First-principles data

tetragonal Pd5Ag4 [I4/mmm]; PET-MAD-S 1.6 (machine-learned potential); lowest zone-center optical phonon frequency (negative if imaginary) 97.45 cm⁻¹
tetragonal KAg2SbSe4 [I-42m]; PET-OMAD-S (machine-learned potential); lowest zone-center optical phonon frequency (negative if imaginary) -51.03 cm⁻¹
tetragonal ordered PbSnS1.5Se0.5 [P4mm]; DFT (PBEsol); lowest zone-center optical phonon frequency (negative if imaginary) -39.92 cm⁻¹
MgZr3N4 [I4/mmm]; MACE-MPA-0 (machine-learned potential); lowest zone-center optical phonon frequency (negative if imaginary) 143.6 cm⁻¹
hexagonal Ag3Cu [P-6m2]; PET-OMAD-S (machine-learned potential); lowest zone-center optical phonon frequency (negative if imaginary) 51.75 cm⁻¹
CaCoNiGe2 [I-4m2]; PET-OMat-S (machine-learned potential); lowest zone-center optical phonon frequency (negative if imaginary) 115.1 cm⁻¹
Re2SeTe3 [P-1]; SevenNet-0+D3(BJ) (machine-learned potential); lowest zone-center optical phonon frequency (negative if imaginary) 28.47 cm⁻¹
rhombohedral CdSn3Se4 [R-3m]; PET-OMat-S (machine-learned potential); lowest zone-center optical phonon frequency (negative if imaginary) 14.12 cm⁻¹
Ca2LaAu2 [P4/mbm]; DFT (PBEsol); lowest zone-center optical phonon frequency (negative if imaginary) 47.63 cm⁻¹
orthorhombic CsBeBr3 [Cmc2_1]; DFT (PBEsol); lowest zone-center optical phonon frequency (negative if imaginary) 32.39 cm⁻¹; mean electronic dielectric constant ε∞ 3.024; mean long-wavelength refractive index 1.739
monoclinic YGaI4 [C2/m]; rVV10; lowest zone-center optical phonon frequency (negative if imaginary) 34.38 cm⁻¹
monoclinic Pd2GeO6 [C2/m]; SevenNet-0+D3(BJ) (machine-learned potential); lowest zone-center optical phonon frequency (negative if imaginary) 74.68 cm⁻¹
monoclinic ordered MoS0.5SeTe0.5 [Cm]; rVV10; lowest zone-center optical phonon frequency (negative if imaginary) 22.46 cm⁻¹
monoclinic AgGeSeS2 [C2/m]; rVV10; lowest zone-center optical phonon frequency (negative if imaginary) 24.98 cm⁻¹
rhombohedral ordered In0.5Ga0.5F3 [R-3]; DFT (PBEsol); lowest zone-center optical phonon frequency (negative if imaginary) 119.8 cm⁻¹
monoclinic ordered Hf0.5Zr2.5C2 [C2/m]; DFT (PBEsol); lowest zone-center optical phonon frequency (negative if imaginary) 142.8 cm⁻¹
Pt7Au2 [P-31m]; PET-MAD-S 1.6 (machine-learned potential); lowest zone-center optical phonon frequency (negative if imaginary) 60.31 cm⁻¹
Cd2SnSiAs4 [I-4]; PET-OMat-S (machine-learned potential); lowest zone-center optical phonon frequency (negative if imaginary) 41.46 cm⁻¹
Ti2SnO6 [P-31m]; SevenNet-0 (machine-learned potential); lowest zone-center optical phonon frequency (negative if imaginary) 69.25 cm⁻¹
monoclinic Ca2Ge3O8 [C2/m]; rigid-ion Morse (force field); lowest zone-center optical phonon frequency (negative if imaginary) 102.2 cm⁻¹
monoclinic La3NPSb [P2_1/m]; SevenNet-l3i5 (machine-learned potential); lowest zone-center optical phonon frequency (negative if imaginary) 49.34 cm⁻¹
HfPdAgAl [F-43m]; PET-OMAD-S (machine-learned potential); lowest zone-center optical phonon frequency (negative if imaginary) 96.35 cm⁻¹
cubic Mn2FeGa; MACE-MPA-0 (machine-learned potential); lowest zone-center optical phonon frequency (negative if imaginary) 179.3 cm⁻¹
tetragonal Sc4AuGa3 [P4/mmm]; DFT (PBEsol); lowest zone-center optical phonon frequency (negative if imaginary) 60.19 cm⁻¹
monoclinic Li3Tl2Br5 [C2/m]; PET-OMat-S (machine-learned potential); lowest zone-center optical phonon frequency (negative if imaginary) 24.20 cm⁻¹
tetragonal CaLaCo4P4 [P4/mmm]; SevenNet-0 (machine-learned potential); lowest zone-center optical phonon frequency (negative if imaginary) 60.88 cm⁻¹
tetragonal Au5Ag4Zn [P4/mmm]; SevenNet-0 (machine-learned potential); lowest zone-center optical phonon frequency (negative if imaginary) 15.71 cm⁻¹
orthorhombic Mg2Rh3In [Cmmm]; PET-OMat-S (machine-learned potential); lowest zone-center optical phonon frequency (negative if imaginary) 74.07 cm⁻¹
Ca2Sc2Sb2P [I4/mmm]; DFT (PBEsol); lowest zone-center optical phonon frequency (negative if imaginary) 72.21 cm⁻¹
cubic CoNiZn2 [Fm-3m]; DFT (PBEsol); lowest zone-center optical phonon frequency (negative if imaginary) 208.2 cm⁻¹
monoclinic InGa5Te3Se3 [Cm]; rVV10; lowest zone-center optical phonon frequency (negative if imaginary) 40.59 cm⁻¹
CsRbTlSb [Imm2]; r2SCAN meta-GGA; lowest zone-center optical phonon frequency (negative if imaginary) 34.74 cm⁻¹